First-principles data

r2SCAN+U predicts that MgCuO2 [Cmmm, No. 65] has a largest spin magnetic moment in an atom-centered sphere of 0.29 μB.

r²SCAN gives Al5O3N3 [Pmm2, No. 25] a stiffness matrix element C11 of 358 GPa, a stiffness matrix element C12 of 16.9 GPa, a stiffness matrix element C13 of 112 GPa, a stiffness matrix element C22 of 267 GPa, a stiffness matrix element C23 of 76.2 GPa and a stiffness matrix element C33 of 188 GPa.

r²SCAN predicts that BiTeO3F [P21/m, No. 11] has a volume per atom of 18.7 Å3/atom.

HSE06 predicts that Nb4FeMnO12 [P21, No. 4] has a maximum magnitude of the atomic-sphere moment μ(Mn) of 4.21 μB and a maximum magnitude of the atomic-sphere moment μ(Fe) of 3.47 μB.

r²SCAN predicts that W2CuNdO8 [P-1, No. 2] has a shear modulus μ of 42.1 GPa, a modulus of elasticity in tension of 109 GPa, a lateral contraction ratio ν of 0.30, a volumetric mass density of 7.16 g cm⁻³, a bulk modulus −V(∂P/∂V) of 79.6 GPa and a universal anisotropy index A^U of 1.9.

r²SCAN gives MgLiF3 [R3c, No. 161] a mean Bader charge on lithium atoms of 0.92 e, a mean Bader charge on magnesium atoms of 1.79 e and a mean Bader charge on fluorine atoms of -0.90 e.

r²SCAN gives CsBaRhO3 [C2/m] an electron density-of-states effective mass of 8.8 m_0, a NC (300 K) of 6.6e+20 cm^-3, an energy distance to the next-lowest conduction band with the same spin orientation of 0.06 eV, an effective hole mass of 1.7 m_0, a hole density-of-states effective mass of 7.8 m_0 and a hole effective density of states (Nv) at 300 K of 5.4e+20 cm^-3.

r²SCAN predicts that GaTi2Hf [Cmcm, No. 63] has a DOS at the Fermi level (SOC included) of 0.91 per eV per atom.

r2SCAN+rVV10 predicts that rock-salt gadolinium antimonide has a ΔEf of -1.35 eV atom⁻¹. When it is measured, the formation enthalpy is -262 kJ/mol (300 K).

r²SCAN gives ZnNi4Mg2Ge3 [P-4m2, No. 115] a stiffness matrix element C11 of 119 GPa, a stiffness matrix element C12 of 105 GPa, a stiffness matrix element C13 of 115 GPa, a stiffness matrix element C33 of 181 GPa, a stiffness matrix element C44 of 26.7 GPa and a stiffness matrix element C66 of 42.5 GPa.

r²SCAN predicts that Rh2Zr2Ge [C2/c, No. 15] has a D(EF) of 0.58 per eV per atom.

r²SCAN predicts that Sn4Zn3MgSr2 [P-4m2, No. 115] has a ΔEf of -0.43 eV atom⁻¹.